With LDA, we obtain for hexagonal Au1 In5 Y3 (space group P-62m, #189) a density of states within about 0.2 eV of the Fermi level of 0.460 states/eV per atom.